Computed values

| Formula | Space group | Theory | Calculated band gap Eg [eV] |
|---|---|---|---|
| MgRu | P4/mmm, No. 123 | PBE | 0.0 |